Calculations on non-defect Hf-O bond near the interface of a-In$_{2}$O$_{3}$ covered by a-HfO$_{2}$ (2.0 Å into the amorphous HfO2 from interface 1, total charge 0, reaction: Hf-O + H2 → Hf-H + H-O) with r2SCAN (remark: one path at one site in one model; an end point may not be fully relaxed; not checked against measurements) yield a forward barrier of 1.36 eV. Calculations on an inhibitor layer of imidazole (bound by imidazole → C3H3N2* + ½ H2) on clean Cu(111) surface (1.48 nm² supercell, coverage of 0.7 molecules/nm²) with r2SCAN+rVV10 yield a mean length of the C-Cu bonds to the surface of 2.04 Å, a mean length of the N-Cu bonds to the surface of 1.97 Å, a mean Bader charge of a molecule's largest adsorbed fragment of -0.36 e and a change in the cell's dipole moment from the uninhibited surface (positive if its positive end points outward) of 0.71 e Å.